DFT results

When a surface Hf atom (bonded to 5 F and 3 O; 2.1 Å below the adsorbate-free surface's top heavy atom) beside reacted HfI4 (split into HfI3 (on F) and I (on Hf)) on fluorinated monoclinic HfO2(-111), with 18.3 F per nm² (coverage 0.76 per nm²) is calculated with r²SCAN on r²SCAN+rVV10 geometries (remark: the surface is metastable, as it has a lower form; other products may be lower), the Q_Bader of Hf (ground state) is 2.71 e and the Bader charge of Hf with the core hole (hole charge included) is 2.91 e.